Calculated properties

r2SCAN+rVV10 run on CF2 adsorbed on α-cristobalite SiO2(101) with 4.9 OCH3 per nm², coverage 0.61 per nm², reacted: C2H3F2 (with CH3 from the surface, on O) (remark: not checked against measurements; other products may be lower) finished: reactive adsorption energy from the gas (negative if exothermic) = -3.78 eV
HSE06 on r2SCAN geometries run on amorphous indium gallium zinc oxide with an atomic ratio of In:Ga:Zn = 2:1:3, In atom (bonded to 6 O at 2.03 to 2.37 Å), no defects, quench #4 (remark: such values missed their lab check, which had only other elements; a learned potential made the glass; the sign means little, as η is near 1) finished: quadrupole coupling C_Q of ¹¹⁵In = -360 MHz
LAK with a full core hole on r2SCAN geometries run on a-GaZnO (Ga:Zn = 1:2), O atom (neighbours Zn at 1.95 Å (which has 3 O), Zn at 1.96 Å (4 O), Zn at 1.98 Å (5 O), Zn at 1.99 Å (4 O); 2.65 Å from the defect) at an O vacancy (charge 0; the missing O was bonded to 1 Ga and 3 Zn; nearest metals Zn at 1.4 Å, Ga at 1.7 Å, Zn at 1.9 Å, Zn at 2.4 Å and Zn at 3.4 Å), 1 eV broadening, energies calibrated against the measured ZnO peak (remark: such values missed their lab check; a learned potential made the glass) finished: onset of the O K-edge absorption (where the cross-section reaches 0.25 Mb) = 531.88 eV, centroid of the O K-edge absorption (over 528 to 548 eV) = 538.74 eV, peak energy of the O K-edge absorption (1st of 3 peaks) = 534.3 eV, peak energy of the O K-edge absorption (2nd of 3 peaks) = 537.5 eV, peak energy of the O K-edge absorption (3rd of 3 peaks) = 543.8 eV
RPBE at r2SCAN's lattice run on AlN, N interstitial complexed with Zr substituting for Al, charge 0, Cs symmetry, local vibrational mode: the only one finished: harmonic wavenumber = 1095 cm-1
HISS + transition-state theory with a kT/h prefactor run on a regular O atom near the interface of Al2O3 on cation-terminated In0.5Ga0.5As(001), 0.5 Å into the amorphous Al2O3 from interface 1, the upper cation-terminated (001) face of In0.5Ga0.5As against Al2O3, total charge +1, reaction: H in a bond of the channel → H on the interface's O (remark: one path at one site in one model; the bonds that change differ from those named; not checked against measurements) finished: log10 of the zero-point-corrected forward rate per second (at 125 °C) = 1.1, log10 of the zero-point-corrected forward rate per second (at 400 °C) = 6.2
rev-vdW-DF2 run on atomic P adlayer on Al-terminated NiAl(100), A = 1.0 nm² (remark: not checked against measurements; lies above a mixture of thinner and denser layers in rev-vdW-DF2) finished: mean formation energy per adsorbate (7.0 per nm², against PH3(g) and H2(g)) = -1.17 eV, mean formation energy per adsorbate (8.0 per nm², against PH3(g) and H2(g)) = -1.04 eV
LDA on r2SCAN+rVV10 geometries run on shorted ferroelectric capacitor with P4mm PbZr0.5Ti0.5O3(001) meeting the terminal Co plane of CoAl(001) at both interfaces, 16 cation planes thick, ending in (Zr,Ti)O2 below and PbO above, ordered alloy, CsCl-type CoAl strained to fit the film, abrupt single-domain model (remark: not checked against measurements; sensitive to spin; a band edge may be pinned at the Fermi level; a band edge is near the Fermi level in r2SCAN+rVV10, so carriers may spill into the film) finished: difference between the polarities in the two interfaces' mean electron barrier (polarized up minus down) = 0.05 eV
r2SCAN+rVV10 run on hydroxylated m-HfO2(-111) (2.3 terminal OH and 2.3 μ-OH per nm²), band of the O-H stretch of hydrogen-bonded OH bonded to two Hf (the higher in wavenumber of 2 such; one mode per cell) at the reacting site after the step O-H* + O-Hf(OH)3* → (O)2Hf(OH)2* + H2O (earlier: HfCl4 binds at O-H and loses Cl as HCl, then H2O replaces the grafted group's Cl with OH, releasing HCl (three times)), simulation cell of 1.3 nm² (remark: not checked against measurements; the product may have lower forms) finished: infrared intensity (per cell, field normal to the surface) = 12 km/mol
HSE06 on r2SCAN geometries run on a-InZnO (In:Zn = 1:3), Zn atom (neighbours O at 1.94, 1.96, 2.03 and 2.19 Å; nearest metal Zn at 3.08 Å; 7.52 Å from the defect) at an O vacancy holding one H (charge 0; as H on metal; the missing O was bonded to 2 In and 2 Zn; nearest metals In at 2.0 Å, Zn at 2.1 Å, Zn at 2.3 Å, In at 2.6 Å and Zn at 2.7 Å) (remark: a learned potential made the glass; it may ionize in a larger cell; this form is never the stable one in HSE06) finished: net s spin on the atom (in its PAW sphere) = 0.004 electrons, net p spin on the atom (in its PAW sphere) = 0.003 electrons, net d spin on the atom (in its PAW sphere) = 0.001 electrons
r2SCAN ΔSCF on r2SCAN+rVV10 geometries run on adsorbate-free Pt (111) facet, Si atom (in Cl3Si; bonded to 3 Cl, and to Pt of the surface) of reacted SiHCl3 (split into Cl3Si (on Pt) and H (on Pt)), adsorption density 0.94 nm⁻² (remark: not checked against measurements; other products may be lower) finished: core-level Si 2p3/2 binding-energy shift (relative to Si bonded to H and 3 Cl in gaseous SiHCl3, after adding the adsorbate-free surface's work function) = -2.32 eV, initial-state part of the Si 2p3/2 shift (relative to Si bonded to H and 3 Cl in gaseous SiHCl3, after adding the adsorbate-free surface's work function) = 0.45 eV, final-state (screening) part of the Si 2p3/2 shift (relative to Si bonded to H and 3 Cl in gaseous SiHCl3, after adding the adsorbate-free surface's work function) = -2.77 eV
DFT (PBEsol) run on W (Im-3m, cubic), randomly distributed substitutional Mo on W sites, defect-to-lattice-site ratio 6.0:100 finished: density of states at the Fermi level = 0.45 states/(eV atom)
rev-vdW-DF2 on r2SCAN+rVV10 geometries run on porous methylated silica glass (SiCOH) containing two CH3 groups per three Si (modeled by Si27C18O45H54), reaction Si-CH3 + CH3OH → Si-OCH3 + CH4 of one molecule with one Si-CH3 bond, single site chosen for a low-energy transition state: bond length 1.84 Å, Si under attack with 3 O and 1 C neighbors, departing C with 3 H and 1 Si neighbors and angles to the bond of 110°, 111° and 111° (remark: not checked against measurements; the glass is a bond-switching model) finished: energy of the molecule beside the bond before it reacts (relative to the free gas and the empty glass) = -0.51 eV
DFT (PBEsol) run on Nb (Im-3m, cubic), Nb-site Re impurity at the screw dislocation (b = 1/2⟨111⟩), b = 1/2⟨111⟩, line direction ⟨111⟩, defect spacing of 8.5 Å along the line finished: distance from Re to its nearest atom (at the core) = 2.70 Å, Löwdin charge of Re (at the core) = 0.16 e, distance of its best site from the core's centre = 8.9 Å, excess Voronoi volume of its best site in the clean core = -0.6 %
r2SCAN on HSE06 geometries run on MgO (Fm-3m), Cr on Mg's site, charge +1, spin 3/2, about Oh symmetry, nucleus: Cr with 6 O at 2.02 Å, part of the defect and with the most spin (remark: not checked against measurements) finished: quadrupole coupling eQVzz/h of ⁵³Cr = 0.00 MHz
PBEsol on HSE06 geometries run on monoclinic ZrO2 (P21/c), Ni on Zr's site, charge -1, spin 1/2, about C1 symmetry, nucleus: Zr with 7 O at 2.05 to 2.30 Å, 3.8 Å from the atom with the most spin (remark: hardly checked against measurements for such a metal; the isotropic part is numerically unsure by about 3 MHz; the isotropic part lacks core polarization) finished: isotropic ⁹¹Zr hyperfine coupling a = 0.85 MHz
RPBE on rescaled r2SCAN geometries run on AlNi3 (Pm-3m, cubic), V_Ni–I complex, I coordination: 11 Ni + 1 Al, one Al atom shifted from Al site to Ni site (remark: not checked against measurements; run without spin, though r2SCAN would give the crystal moments; the lowest interstitial has a host atom off its site, which may take a high barrier to reach; in the undisturbed crystal it would dissolve less, bind to vacancies much more strongly and perhaps move faster; the small cell strains the interstitial, raising its energy) finished: binding energy of interstitial I to the vacancy (positive if they attract, without zero-point energy) = 4.50 eV, binding energy of interstitial I to the vacancy (positive if they attract, with zero-point energy from r2SCAN) = 4.51 eV
optB86b-vdW on r2SCAN geometries run on Ni2Si (Pnma, orthorhombic), vacancy-assisted Cd migration, Ni-site species + V_Ni pair, cell setting with b < a < c (remark: the same calculation in r2SCAN missed its lab check) finished: activation energy of diffusion at a fixed vacancy concentration = 1.00 eV
r2SCAN meta-GGA run on amorphous indium gallium zinc oxide with an atomic ratio of In:Ga:Zn = 4:1:1, In atom (bonded to 6 O; 3.22 Å from the defect) at an O vacancy holding two H (charge +2; as one H on metal and a hydroxyl; the missing O was bonded to 3 In and 1 Zn; nearest metals In at 2.1 Å, In at 2.3 Å, Zn at 2.3 Å, In at 2.6 Å and Ga at 3.3 Å) (remark: such values missed their lab check, which had only other elements; a learned potential made the glass; the sign means little, as η is near 1) finished: quadrupole coupling C_Q of ¹¹⁵In = -242 MHz, field-gradient asymmetry η = 0.95
r2SCAN meta-GGA run on amorphous InGaZnO4 (cooled at 3 K/ps), O atom (neighbours Ga at 1.85 Å (which has 4 O), Ga at 1.88 Å (3 O), In at 2.37 Å (6 O), In at 2.62 Å (6 O); 3.55 Å from the defect) at an O vacancy holding one H (charge 0; as H on metal; the missing O was bonded to 3 Ga; nearest metals Ga at 1.7 Å, Ga at 1.9 Å, Ga at 2.2 Å, Ga at 3.0 Å and Zn at 3.4 Å) (remark: a learned potential made the glass; this form is never the stable one in HSE06) finished: net s spin on the atom (in its PAW sphere) = 0.005 electrons, net p spin on the atom (in its PAW sphere) = 0.058 electrons
DFT (PBEsol) run on Ru50Mo50 (amorphous), melt-and-quench method (remark: a learned potential made the glass) finished: density = 11.2 g/cm³
r2SCAN meta-GGA run on interstitial carbon in an a-Al2O3 stack contacted on both sides by TiN(001) electrodes, with an O excess of 5.2 nm⁻², 1.9 Å from the outermost atomic plane of the electrode at interface 1, 8.6×10¹³ cm⁻² (remark: one site in one model) finished: number of Bader electrons that the electrode gains from the defect = 0.67, length of the C atom's shortest bond, to O = 1.140 Å, Bader charge of the C atom = 1.01 e
r2SCAN+rVV10 run on non-crystalline La2Si2O7, reaction Si-O + CH3OH → Si-OCH3 + H-O of one molecule with one Si-O bond, one Si–O site (1.62 Å) chosen for a low transition state, Si attacked and bonded to 4 O, O leaving and bonded to 1 Si and 2 La at 85° and 125° to the bond, measured in the product (remark: a learned potential made the glass; other bonds change too) finished: distance from the attacked Si to the leaving O = 3.05 Å, distance from the attacked Si to the molecule's O = 1.68 Å, distance from the molecule's O to the transferred H = 2.86 Å, distance from the leaving O to the transferred H = 0.98 Å
r2SCAN+rVV10 run on clean Au(111) surface after uptake of 3.4 Cl atoms/nm², cell area 0.87 nm² finished: mean Bader charge (added Cl bonded to 3 Au, in an fcc hollow) = -0.41 e, mean Cl-Au bond length (added Cl bonded to 3 Au, in an fcc hollow) = 2.645 Å
optB88-vdW//rev-vdW-DF2 run on reaction Al(CH3)2Cl* → Al(CH3)2* + Cl* on Al-terminated γ-TiAl(110) precovered with 8.8 CH3 per nm², A = 1.37 nm² (remark: the same calculation in rev-vdW-DF2 missed its lab check on clean surfaces' barriers; the layer has a lower arrangement that the search missed; the barrier may be too high, as the path starts above the reactants' lowest state; the saddle has no imaginary mode on a rigid slab; the surface itself rearranges; counts from the reactant's rearranged layer; the top may be too high, as its layer is in a higher form than the reactant's; the search may have missed a lower arrangement of the layer; may include a further rebuilding of the surface; the layer is metastable; it binds differently on the clean surface) finished: energy of the transition state less that on the clean surface, both relative to the gas = 2.21 eV